First-principles data

| crystal | symmetry | system | method | remark | ΔE_sub [eV] |
|---|---|---|---|---|---|
| CaTlI3 | - | Hg incorporated on the Tl sublattice in a sheet, 1 of 6 replaced | r²SCAN+rVV10 | doubtful: it includes the strain energy of another functional's geometry | 1.68 |
| Ti2GaC MAX phase | - | W incorporated on the Ti sublattice, 1 of 16 replaced | DFT (PBEsol) | - | 0.70 |
| BeCd3Se4 | No. 215 | Tl incorporated on the Cd sublattice, 1 of 12 replaced | PET-OMat-S (machine-learned potential) | - | 1.25 |
| Yb3Si5 | No. 157 | In incorporated on the Si sublattice (3-fold site), 1 of 15 replaced | mBEEF | doubtful: it includes the strain energy of another functional's geometry | 0.96 |
| gamma′-Ni3Al | Pm-3m | Rh substituting for Al, 1 in 8 | DFT-LDA | doubtful: it includes the strain energy of another functional's geometry | 2.25 |
| Cu2HgSiS4 | Pmn21 | Te substituting for S (site 3 of 3), 1 in 16 | MACE-MPA-0 (machine-learned potential) | - | 0.90 |
| Ni2In3 | No. 164 | Ta incorporated on the Ni sublattice, 1 of 12 replaced | MS-B86bl | doubtful: it includes the strain energy of another functional's geometry | 2.22 |
| Ru7B3 | No. 186 | Cd incorporated on the Ru sublattice (site 1 of 3), 1 of 28 replaced | DFT (PBEsol) | - | 1.58 |
| Mg3RhPd2Ga3 | No. 189 | Li incorporated on the Mg sublattice, 1 of 9 replaced | hybrid DFT (HSE06) | - | 0.21 |
| Pd4Cu3As | I4/mmm | Ga substituting for As, 1 in 4 | N12 | doubtful: it includes the strain energy of another functional's geometry | -1.14 |
| La5CoSn | No. 123 | Au incorporated on the Co sublattice, 1 of 4 replaced | BEEF-vdW | doubtful: it includes the strain energy of another functional's geometry | -1.08 |
| Ba4N2FBr | No. 166 | As incorporated on the N sublattice, 1 of 8 replaced | r²SCAN+D3(BJ) | - | -0.33 |
| Ga2Al4AsSb5 | P3m1 | Pb substituting for Al (site 2 of 4), 1 in 16 | r²SCAN+rVV10 | - | 1.49 |
| β-Y2NCl3 | - | Br incorporated on the Cl sublattice (site 2 of 3), 1 of 18 replaced | DFT (r2SCAN) | - | 0.57 |
| Ga4AsSb3 | P-4m2 | Pb substituting for Ga (next to 2 As and 2 Sb), 1 in 16 | optB86b-vdW | doubtful: it includes the strain energy of another functional's geometry | 1.09 |
| Ga4AlP3Sb2 | No. 8 | Pb incorporated on the Ga sublattice (site 2 of 4), 1 of 12 replaced | DFT (PBEsol) | - | 1.74 |